Calculated properties

1. anatase-type TiO2 with Ti-site co-doping by 1 Nd and 1 Ta per 16 formula units, lowest arrangement found, stress-free, space group P1: r2SCAN+rVV10 (remark: not checked against measurements) largest displacement of O from its ideal site 0.72 Å